First-principles data

According to r²SCAN, CoNi4RuTa2 in Cmmm has a bulk modulus B of 256 GPa.

According to HSE06, Ir-site W (W_Ir) in A15 IrV3 (substitution level 1/8) has a density of states N(E) averaged over approximately EF ± 0.4 eV of 0.456 states/eV per atom.

At the WC level, Lu-site Sr (Sr_Lu) in M'-lutetium orthotantalate in P2/c (substitution level 1/4) shows a cell spin magnetic moment of 0.933 Bohr magnetons and a largest atomic spin magnetic moment of 0.086 Bohr magnetons.

At the r²SCAN level, Cu4Pt3 (100) in C2/m (film thickness 5.2 Å) shows a surface energy of 1.82 J m⁻².